First-principles data

- rhombohedral CaHf₄O₈ (R3̄m): CHGNet 0.3.0 (machine-learned potential) (remark: doubtful: it relaxed to a cell whose proportions differ from the given one's by over 8%) shear modulus (Hill average) 21.25 GPa, Young's modulus (Hill average) 56.04 GPa, elastic constant C11 112.2 GPa, elastic constant C12 53.34 GPa, elastic constant C13 29.49 GPa, elastic constant C33 55.30 GPa
- MoMnPb4 (P6222): GGA-PBE lattice constant a 5.807 Å, lattice constant c 14.48 Å